DFT results

Q: What does r²SCAN give for V4GaAl (Cmmm)?
A: The max. atomic-sphere spin moment ms is 0.94 μ_B.

Task: estimate the r²SCAN+U+rVV10 result for triclinic potassium copper osmium bromide KCu₂OsBr₈ (P1̄, triclinic).
Answer: max. atomic-sphere spin moment ms 1.29 μ_B

Q: What does r²SCAN+U give for tetragonal magnesium indium chromium oxide MgInCrO₄ (P4₁22, tetragonal)?
A: The max. atomic-sphere spin moment ms is 2.45 μ_B and the energy of the lowest competing magnetic order relative to the lowest altermagnetic order is -3.5 meV per magnetic atom.

Q: What does r²SCAN give for orthorhombic iron nickel silicide FeNi₈Si₂ (Immm, orthorhombic)?
A: The max. atomic-sphere spin moment ms is 3.15 μ_B.